First-principles data

r2SCAN+rVV10 run on bare tungsten(110), reaction C4H7O* + H2O → butanal + OH* at a full inhibitor layer of butanal (bound by butanal → C4H7O* + ½ H2; 4.0 per nm²), 1.48 nm² surface unit cell (remark: this method missed its lab check on layers' densities and losses; other bonds change too) finished: reaction energy (from the separated reactants to the separated products) = 1.00 eV, desorption energy of the gaseous product = 1.38 eV
HSE06 + transition-state theory with r2SCAN prefactors run on an O vacancy in amorphous InGaZnO4 (cooled at 3 K/ps), 168-atom sample no. 3 (remark: a learned potential made the glass; not checked against measurements) finished: activation energy of the defect's diffusivity (charge +2, 100 to 400 °C) = 1.31 eV, log10 of the diffusivity's Arrhenius prefactor in cm²/s (charge +2, 100 to 400 °C) = -1.2
HSE06+rVV10 on r2SCAN+rVV10 geometries run on one Pt atom on free-standing pristine monolayer 1H-MoTe2 (remark: the same calculation in r2SCAN+rVV10 missed its lab check) finished: binding energy (at its deepest site, against the free atom, positive if bound) = 4.39 eV, energy relative to the free atom (at the transition state for passing through) = -2.52 eV
r2SCAN+rVV10 run on a shorted capacitor of tetragonal (P4mm) PbTiO3 (001) between Pt(001) electrodes, 17 cation planes thick, ending in TiO2, fcc Pt strained to fit the film, abrupt single-domain model, with Sn in place of all the outermost cations at its top interface, polarized away from the top interface (remark: not checked against measurements) finished: out-of-plane electric field in the film (negative if it opposes the polarization) = -0.5 MV/cm
r2SCAN + a Boltzmann size-effect model run on CrB-type YSi, (101) surface orientation, [10-1] transport direction, no grain boundaries, purely diffuse surface scattering (remark: not checked against measurements; its bulk resistivity comes from a calculation that missed its lab check) finished: thin-film resistivity at 295 K (5 nm thick) = 90.3 μΩ cm, thin-film resistivity at 295 K (10 nm thick) = 68.8 μΩ cm, thin-film resistivity at 295 K (20 nm thick) = 57.2 μΩ cm
ωB97M-V/SMD//B3LYP-D4 run on oxidation of the Ge–Si bond in the SiGe cluster model Ge(GeH3)2(OH)-SiH3 by HO2⁻ in water, reactants plus 3 explicit H2O, etchant conc. 1 M, multistep oxidative route (remark: this method missed its lab check) finished: Gibbs energy of the reactant complex relative to the separated reactants (25 °C) = 11.1 kJ/mol, Gibbs energy of the first transition state relative to the separated reactants (Si-O forms, 25 °C) = 28.2 kJ/mol, Gibbs energy of the first intermediate relative to the separated reactants (with the bond whole, 25 °C) = 7.7 kJ/mol, Gibbs energy of the second intermediate relative to the separated reactants (with the bond broken and nothing in its place, 25 °C) = -6.7 kJ/mol, Gibbs energy of the third transition state relative to the separated reactants (Ge-O forms and O-O breaks, 25 °C) = 23.4 kJ/mol, Gibbs energy of the product complex relative to the separated reactants (25 °C) = -444.0 kJ/mol
ωB97M-V/SMD//B3LYP-D4 with no outer waters run on aqueous-phase [Pb(C2H4NO2)(H2O)3]+, roughly square pyramidal, singlet, ligand bound by 1 amine N and 1 carboxyl O; ligand, in any protonation state: glycinate finished: HOMO energy = -9.989 eV, LUMO energy (may be a diffuse state) = 0.616 eV, continuum solvation energy = -417.4 kJ/mol, dipole moment (about the center of mass) = 14.53 D
scalar-relativistic LDA run on an isolated pair of neutral O and Zr atoms, lowest electronic state found, head-on collision, by centre-of-mass energy (remark: not checked against measurements) finished: distance of closest approach (at 1000 eV) = 0.4316 Å, distance of closest approach (at 3000 eV) = 0.2813 Å
r2SCAN+rVV10 run on a stack of MoSe2, WSe2 and WSe2 (bottom to top) in AbA BcB AbA stacking, sites lettered from the bottom, anions in capitals, strained to a common lattice (remark: not checked against measurements) finished: electron transfer upward from layer 1 to layer 2 = 0.32 ×10¹² cm⁻², electron transfer upward from layer 2 to layer 3 = -1.34 ×10¹² cm⁻²
r2SCAN molecular dynamics run on bare monoclinic HfO2(-111), one impact of a neutral 15 eV Ar atom, incident along the normal, aimed at a point 0.1 Å from the highest Hf atom, on a line that passes 1.69 Å from O at the top and 0.10 Å from Hf 0.9 Å below the top, slab at 0 K, depths below the host's highest atom, negative above it (remark: one trajectory, not a mean) finished: gain in potential energy (at 51.3 fs) = 2.22 eV, gain in potential energy (at 62.6 fs) = 3.07 eV, gain in potential energy (at 73.5 fs) = 3.54 eV, gain in potential energy (at 115.1 fs) = 5.54 eV
RPBE//rev-vdW-DF2 run on AlF3 on the mixed aluminum/cobalt-terminated CoAl (110) surface (remark: the same calculation in rev-vdW-DF2 missed its lab check) finished: adsorption energy (negative if bound) = -1.21 eV, formation energy (against Al(s), HF(g) and H2(g)) = -4.72 eV
rev-vdW-DF2 run on the reaction Al(Me-amd)I* → AlI* + Me-amd* on Al/Rh-terminated RhAl(110), Me-amd: N,N'-dimethylacetamidinate (remark: this method missed its lab check; a pose with a barely broken bond is lower; DFT didn't follow the whole path) finished: activation barrier from the adsorbed reactant = 0.65 eV
RPA+rSE@PBEsol//r2SCAN+rVV10 run on SiMe3Cl adsorbed on dried amorphous SiO2, with strained, exposed Si and 1.4 free OH per nm², intact molecule, surface coverage 0.69 nm^-2 (remark: not checked against measurements; one small patch, and a learned potential made the glass; the surface is metastable, as it has a lower form) finished: adsorption energy (negative if bound) = -0.64 eV
r2SCAN+rVV10//rev-vdW-DF2 run on N2* on Mo(111) (remark: the same calculation in rev-vdW-DF2 missed its lab check on binding energies) finished: harmonic free energy of adsorption at 10 Pa (200 °C) = -0.38 eV, harmonic free energy of adsorption at 10 Pa (300 °C) = -0.14 eV, harmonic free energy of adsorption at 10 Pa (400 °C) = 0.11 eV
HSE06 on r2SCAN+rVV10 geometries run on 180° ferroelectric domain wall lying in the (31-40) plane of wurtzite BN, kinked IDB*, kink spacing 3½ cells, migrating by kink motion, +2% biaxial strain perpendicular to the polar axis (remark: not checked against measurements) finished: wall energy = 829.5 mJ/m², barrier for the whole wall to move one step = 470.0 mJ/m²
ωB97M-V/SMD//B3LYP-D4 run on aqueous Si-O bond rupture in the Si(NHSiH3)2(OH)-OSiH3 cluster model of Si oxynitride with HF and H3O⁺ as co-reactants, associative reaction path, 1 M etchant as a preformed complex, 3 added explicit waters (remark: this method missed its lab check) finished: electronic energy of the reactant complex relative to the separated reactants = -53.2 kJ/mol, electronic energy of the first transition state relative to the separated reactants (Si-F forms and H transfer) = -47.2 kJ/mol, electronic energy of the first intermediate relative to the separated reactants (adduct) = -98.6 kJ/mol, electronic energy of the second transition state relative to the separated reactants (H transfer) = -76.8 kJ/mol, electronic energy of the second intermediate relative to the separated reactants (adduct) = -116.9 kJ/mol, electronic energy of the third transition state relative to the separated reactants (Si-O forms) = -90.8 kJ/mol
LAK on r2SCAN geometries run on Y-substituted In2O3 (Ia-3, 3.12% of In atoms replaced, dopant density 9.5×10²⁰ cm⁻³), ordered neutral dopants, site CN = 6 (O neighbors), undoped-host lattice (r2SCAN), site sym. 2, w/o SOC (remark: not checked against measurements; another form is close in energy, and other methods may prefer it) finished: shift of the valence band edge on doping (aligned at the host's cores) = -0.016 eV, spectral weight kept by the valence band edge = 97 %, share of the valence band edge on Y = 0.2 %, shift of the conduction band edge on doping (aligned at the host's cores) = 0.095 eV, spectral weight kept by the conduction band edge = 96 %, share of the conduction band edge on Y = 0.7 %
ωB97M-V/SMD//B3LYP-D4 run on hydrolytic cleavage of the boron–oxygen bond of the B2O3 model compound B(OH)2-OB(OH)2 by H3O⁺ in aqueous acid, 3 extra explicit H2O, [etchant] = 1 M, associative pathway (remark: this method missed its lab check; the change with temperature is unreliable; probably too high, as the hydronium must stay beside the bond) finished: Gibbs energy barrier at 80 °C (largest rise from the reactants or any minimum reached first) = 73.6 kJ/mol, log10 of the Eyring rate per bond in s⁻¹ (80 °C, 1 mol/L of etchant) = 2.0, Gibbs energy barrier at 160 °C (largest rise from the reactants or any minimum reached first) = 89.9 kJ/mol, log10 of the Eyring rate per bond in s⁻¹ (160 °C, 1 mol/L of etchant) = 2.1
HISS + one-dimensional multiphonon theory with HSE06 coupling run on β-Si3N4, As_{N} defect, 3-coordinate N site, mean N–Si bond length 1.74 Å, spin-only moments 1 μB (charge -1) and 0 μB (charge -2), charge -2 in a higher-lying local minimum (remark: one charge is never the lowest (negative U); such values missed their lab check badly, and real capture can be far faster) finished: direct multiphonon capture cross-section at 300 K (electron capture at charge -1) = 1e-18 cm²
HSE06 on r2SCAN geometries run on GaAs (space group F-43m) doped with 6.9×10²⁰ cm⁻³ Bi occupying 3.12% of the As sublattice, periodic dopants in charge state q = 0, undoped lattice parameters from r2SCAN, w/o SOC (remark: this method missed its lab check) finished: computed change in the band gap on doping (between the host-like band edges) = -0.072 eV
r2SCAN run on GaN in F-43m, Sn on N's site at the intrinsic stacking fault on (111), charge -1 (remark: not checked against measurements) finished: segregation energy (on the site nearest the fault plane, negative if bound, from the side of the polar fault on which the guest's energy is lower) = 0.227 eV, segregation energy (on the lowest site near the fault, negative if bound, from the side of the polar fault on which the guest's energy is lower) = 0.095 eV
scalar-relativistic r2SCAN run on an isolated pair of neutral B and Cu atoms, lowest electronic state found finished: highest occupied orbital energy (0.1 Å apart) = -6.41 eV, highest occupied orbital energy (0.125 Å apart) = -6.39 eV, highest occupied orbital energy (0.15 Å apart) = -6.47 eV, highest occupied orbital energy (0.2 Å apart) = -6.40 eV, highest occupied orbital energy (0.25 Å apart) = -6.28 eV, highest occupied orbital energy (0.3 Å apart) = -6.30 eV
HSE06 on r2SCAN geometries run on amorphous In-Ga-Zn-O (In:Ga:Zn = 2:1:3), Zn atom (neighbours O at 1.89, 1.95 and 1.99 Å; nearest metal In at 2.80 Å; 1.53 Å from the defect) at an O vacancy (charge +1; the missing O was bonded to 1 In and 2 Zn; nearest metals Zn at 1.5 Å, In at 2.0 Å, Zn at 2.6 Å, Zn at 3.3 Å and Zn at 3.4 Å) (remark: a learned potential made the glass; it may ionize in a larger cell; this form is never the stable one in HSE06) finished: net s spin on the atom (in its PAW sphere) = 0.017 electrons, net p spin on the atom (in its PAW sphere) = 0.024 electrons, net d spin on the atom (in its PAW sphere) = 0.016 electrons
r2SCAN + Boltzmann transport with a constant mean free path run on NiMoP8 in P-31c, structure optimized with r2SCAN (remark: this method missed its lab check; the mean Hall coefficient's sign depends on the scattering that is assumed; the bands' parts of the mean Hall coefficient nearly cancel, so unequal scattering could change even its sign) finished: ordinary weak-field Hall coefficient at 295 K (negative if electron-like) (field along a) = 6.15 ×10⁻¹⁰ m³/C, ordinary weak-field Hall coefficient at 295 K (negative if electron-like) (field along c) = 15.1 ×10⁻¹⁰ m³/C, ordinary weak-field Hall coefficient at 295 K (negative if electron-like) (averaged over directions) = 9.13 ×10⁻¹⁰ m³/C
HSE06 on r2SCAN geometries run on amorphous In-Ga-Zn oxide (In:Ga:Zn = 2:1:1), Zn atom (bonded to 4 O; 3.50 Å from the defect) at an O vacancy (charge +2; the missing O was bonded to 2 In, 1 Ga and 1 Zn; nearest metals Zn at 2.2 Å, Ga at 2.4 Å, In at 2.4 Å, In at 2.6 Å and Zn at 3.5 Å) (remark: such values missed their lab check; a learned potential made the glass) finished: quadrupole coupling C_Q of ⁶⁷Zn = 20.3 MHz
PBEsol run on wurtzite AlN with 16.7% Y on the cation sublattice, Al40Y8N48 SQS (one configuration), (0001) film strained biaxially by -3%, homogeneous +P to -P or reverse switching through the layered hexagonal structure finished: spontaneous polarization (half the charge switched along c) = 135.8 μC/cm²
r2SCAN ΔSCF on HSE06 geometries run on SiO2 on relaxed Si0.75Ge0.25(001), Si atom (bonded to 1 O at 1.68 Å, 2 Ge at 2.38 to 2.41 Å and 1 Si at 2.42 Å; 1.3 Å into the Si0.75Ge0.25 from the interface) in a stack (remark: atoms' shifts narrowly missed their lab check; one small model of the interface; the alloy is an ordered stand-in; the frozen core made Si's shifts 12% too large in test molecules) finished: core-level Si 2p binding-energy shift (relative to the mean line inside the Si0.75Ge0.25) = 0.92 eV
r2SCAN + a Boltzmann size-effect model run on B27 TiSi, (001) surface orientation, [010] transport direction, no grain boundaries, purely diffuse surface scattering (remark: not checked against measurements; its bulk resistivity comes from a calculation that missed its lab check) finished: thin-film resistivity at 295 K (5 nm thick) = 41.9 μΩ cm, thin-film resistivity at 295 K (10 nm thick) = 32.0 μΩ cm, thin-film resistivity at 295 K (20 nm thick) = 26.3 μΩ cm
r2SCAN with HSE06 band edges run on cubic TiSrO3, Sn_{Sr} defect, under the most favourable growth conditions for the dopant, Δμ_Sn = 0 eV and Δμ_Sr = -4.45 eV relative to the elemental phases (remark: not checked against measurements) finished: formation energy with Fermi level at valence band top (charge +2) = -3.40 eV, formation energy with Fermi level at valence band top (charge +1) = -0.93 eV, formation energy with Fermi level at valence band top (charge 0) = 0.74 eV, formation energy with Fermi level in mid gap = -0.06 eV
LAK on r2SCAN geometries run on amorphous In-Ga-Zn-O (In:Ga:Zn = 3:2:1), In atom (bonded to 6 O at 2.08 to 2.46 Å), defect-free, melt-quenched sample 1 (remark: such values missed their lab check, which had only other elements; a learned potential made the glass) finished: quadrupole coupling C_Q of ¹¹⁵In = 256 MHz
rev-vdW-DF2 run on cyclo[CH2CH2CH2CH2CH2] bound to the Si termination of MnP-type RhSi(011) (indexed with b < a < c) (remark: this method missed its lab check on binding energies) finished: harmonic free energy of adsorption at 10 Pa (200 °C) = 0.66 eV, harmonic free energy of adsorption at 10 Pa (300 °C) = 0.90 eV, harmonic free energy of adsorption at 10 Pa (400 °C) = 1.14 eV
r2SCAN run on gallium zinc oxide (amorphous, 1 Ga per 1 Zn), Ga atom (neighbours O at 1.82, 1.83, 1.88 and 1.88 Å; nearest metal Ga at 3.01 Å; 4.22 Å from the defect) at an O vacancy (charge +1; the missing O was bonded to 2 Ga and 2 Zn; nearest metals Ga at 1.9 Å, Zn at 1.9 Å, Zn at 2.5 Å, Zn at 3.0 Å and Ga at 3.1 Å) (remark: not checked against measurements; a learned potential made the glass; this method's Ga and In couplings were 30 to 70% too small in two measured radicals; the isotropic part lacks core polarization; this form is never the stable one in HSE06) finished: isotropic ⁶⁹Ga hyperfine coupling = 94.0 MHz, principal ⁶⁹Ga hyperfine value (smallest in size) = 89.0 MHz, principal ⁶⁹Ga hyperfine value (middle in size) = 89.0 MHz, principal ⁶⁹Ga hyperfine value (largest in size) = 102 MHz